AgNiCo [I4mm]
functional: TPSS
calculated E$_g$: 0.0 eV